Compound & Case & Method & Remark & O K-edge absorption onset at a cross section of 0.25 Mb [eV] & Centroid energy of the O K-edge absorption spectrum between 528 and 548 eV [eV] & O K-edge NEXAFS peak position (1st of 3) [eV] & Energy of the 2nd of 3 peaks in the O K-edge XANES [eV] & O K-edge absorption peak energy (3rd of 3 peaks) [eV] \\
\hline
a-InGaZnO$_{4}$ & O atom (neighbours Ga at 1.88 Å (which has 5 O), Zn at 2.00 Å (5 O), In at 2.10 Å (5 O), In at 2.17 Å (5 O)), defect-free, quenched sample 1, 1 eV broadening, energy scale calibrated to ZnO's measured peak & LAK with a full core hole on r2SCAN geometries & such values missed their lab check; a learned potential made the glass & 532.49 & 538.91 & 533.7 & 537.5 & 538.9 \\